Simulation summary

MgAlNS in P4/mmm by PBEsol → ΔHf -0.71 eV atom⁻¹
CdAlBiSe in R3m by r²SCAN → ΔHf -0.41 eV atom⁻¹
La2Ni3Si in P-6m2 by r2SCAN-L → average volume per atom 19.8 Å³ per atom
Ca2MgRh2 in Immm by PBEsol → density of states within about 0.2 eV of the Fermi energy 0.519 states/eV per atom, isotropic shear modulus μ (Hill approximation) 29.97 GPa, VRH Young's modulus 78.57 GPa, νH 0.311, longitudinal acoustic velocity (polycrystalline average) 4.695 km s⁻¹, transverse sound velocity vt of the polycrystalline aggregate 2.460 km s⁻¹
CaPbTe2 in P4/mmm, on the lattice of CaSnTe2 by r²SCAN → calculated lowest direct band-gap energy E_dir 1.266 eV
NbP2 in C2/m, -1% biaxial strain in the (001) plane by HSEsol → calculated bandgap 0.00 eV
SrNi2Cu3 in P6/mmm, at the lattice parameters of SrNi2Zn3 by MS0 → spin polarization P close to the Fermi level -39.48 %, highest spin moment of any atom 0.271 μB
Zr3Pd2Zn in P4mm by PBEsol+SOC → density of states within about 0.2 eV of the Fermi energy 0.843 states/eV per atom
MgPd2Ga in P4/mmm by HSE12s → average volume per atom 15.2 Å³ per atom
MgCd2S2Se in I-4m2, +2.4% biaxial strain parallel to (001) by PBEsol (remark: without LO-TO splitting) → highest-frequency Γ mode without LO–TO splitting 335 cm-1
CsRbZn2As2 in P-3m1 by PBEsol → c13 9.17 GPa, c33 50.87 GPa, c44 14.82 GPa, νH 0.224, longitudinal acoustic velocity (polycrystalline average) 3.681 km s⁻¹, transverse sound velocity vt of the polycrystalline aggregate 2.196 km s⁻¹
Mg3Zn3S2Se2Te2 in C2 by r²SCAN → highest Gamma-point phonon wavenumber of the calculated cell 324.3 cm-1, Mg3SSeTe–Zn3SSeTe mixing energy (Imm2 endmembers as reference) -11.76 meV per atom
Mn2B in I4/mcm, at 8 GPa by PET-OMat-S (machine-learned potential) → wavenumber of the lowest-lying optical phonon at the Brillouin zone centre (negative if imaginary) 234.8 cm-1
NbWGe2Si2 in P4mm by HSE06 → calculated bandgap 0.00 eV
orthorhombic RuB2 by PBEsol (remark: without LO-TO splitting) → highest-frequency Γ mode without LO–TO splitting 836 cm-1
Y2O2Te in I4/mmm, -1.6% biaxial strain in the (110) plane by r²SCAN (remark: doubtful) → κL along the c axis at 300 K 2.172 W/mK